## hexagonal NbMo3N4 [P-6m2]
DFT-PBE results
D(E) averaged from about 0.2 eV below to about 0.2 eV above EF: 0.341 states/eV per atom